Computed values

| compound | symmetry | case | method | remark | result |
|---|---|---|---|---|---|
| diamond cubic elemental silicon | Fd-3m | boron on a lattice site paired with sulfur on a lattice site, total magnetization (μB): 0 for q = +1, 1 for q = 0 | DD-r2SCAN | such values missed their lab check | Franck–Condon energy E_FC in final charge state +1, from the ground-state geometry of initial charge state 0 0.05 eV; Huang–Rhys S of the final charge state +1 after a vertical transition at the geometry of charge state 0 1.6; energy of the effective phonon mode at charge +1, 1D configuration coordinate for the +1/0 transition 31 meV; Franck–Condon energy E_FC in final charge state 0, from the ground-state geometry of initial charge state +1 0.04 eV; Huang–Rhys S of the final charge state 0 after a vertical transition at the geometry of charge state +1 1.5; energy of the effective phonon mode at charge 0, 1D configuration coordinate for the +1/0 transition 30 meV |
| sapphire (aluminum(III) oxide) | - | tellurium-on-oxygen substitution, total magnetization (μB): 0 for q = +4, 1 for q = +3 | r2SCAN | it has rearranged away from the named sites; one charge is never the lowest (negative U); an unsure charge correction; such values missed their lab check | Franck–Condon energy E_FC in final charge state +4, from the ground-state geometry of initial charge state +3 1.46 eV; Huang–Rhys S of the final charge state +4 after a vertical transition at the geometry of charge state +3 36; energy of the effective phonon mode at charge +4, 1D configuration coordinate for the +4/+3 transition 33 meV; Franck–Condon energy E_FC in final charge state +3, from the ground-state geometry of initial charge state +4 1.56 eV; Huang–Rhys S of the final charge state +3 after a vertical transition at the geometry of charge state +4 38; energy of the effective phonon mode at charge +3, 1D configuration coordinate for the +4/+3 transition 34 meV |